Simulation summary

| compound | space group | case | method | volume per atom [Å3/atom] |
|---|---|---|---|---|
| rhombohedral ordered Hg0.4Zn0.6Se0.8Te0.2 | #160 | at 6 GPa | DFT-PBEsol | 23.9 |
| monoclinic Cd3Hg2ZnTe6 | #8 | - | MACE-MPA-0 (machine-learned potential) | 35.6 |
| Fe3Ir2PdNi6 | Pmm2 | - | DFT-PBEsol | 11.7 |
| cubic Gd2Mn2O7 | #227 | - | PBE+U | 11.8 |
| tetragonal Nb2WAl | #123 | - | optPBE-vdW | 17.1 |
| tetragonal cadmium diarsenide | #98 | +1% biaxial strain in the (110) plane | DFT-HSE06 | 25.8 |
| rhombohedral B2Al5As4Bi3 | #160 | - | DFT-PBEsol | 23.6 |
| orthorhombic ordered In0.75Ga0.25As0.5Sb0.5 | #38 | -2% biaxial strain in the (010) plane | DFT-r2SCAN | 29.5 |